Calculated properties

When the (100) surface of TiSiO4 (space group Pmn21) (5.7 Å film) is calculated with rigid-ion Morse (force field) (remark: doubtful), the surface formation energy is 1.08 J/m². We ran PBE on Ni2CoFe3 (space group Pmmm) and found that its formation energy from the elements is -0.02 eV/atom. We ran r2SCAN on Pt2Pd4Ge3 (space group Amm2) and found that its atomic volume is 15.3 Å³/atom. We ran LDA on delta′-Ti2N (001) (space group I4_1/amd) (8.8 Å thick) and found that its E_vac − EF is 3.43 eV. When ε-In2S3 (10-11) (8.2 Å thick) is calculated with PBE, the calculated lowest direct band-gap energy E_dir is 1.479 eV. As measured, bulk In2S3 (β, tetragonal, spinel type, I41/amd) has a smallest direct gap of 2.03 eV. We ran PBEsol on PtTiSi2 (010) (space group P2_1/m) (3.7 Å thick) and found that its E_vac − EF is 4.56 eV. We ran PBEsol on a Si-on-Bi substitution in TaBiN2S (space group P-6m2) (1 out of 6) and found that its substitution energy is -3.02 eV. We ran PBE on SrMgInAg (space group I4/mmm) and found that its DOS near EF (about ±0.4 eV) is 0.481 states/eV per atom. We ran PET-OMat-S (machine-learned potential) on Si substituting for Al (site 2 of 3) in Be2Al3GaO8 (space group Pm) (1 in 9) and found that its substitution energy is 1.52 eV. When a nanosheet of In3TeSeS is calculated with PBEsol (remark: doubtful), the ionization potential (IP) is 5.78 eV. When a nanosheet of H5As3O10 (space group P-1) (1L nanosheet) is calculated with rev-vdW-DF2, the ionization potential (IP) is 7.95 eV. We ran HSE06@PBE on LaSO (110) (space group Cmce) (10.7 Å thick) and found that its conduction band minimum below the vacuum level is 1.33 eV.